Formula & Symmetry & System & Functional & Average Se 3d5/2 binding energy in the initial-state approximation [eV] & Range of initial-state Se 3d5/2 binding energies across sites [eV] \\
\hline
Ga3PSe3 & Pmn2_1 & element: Se & r²SCAN, initial state alone & 53.52 & 0.98 \\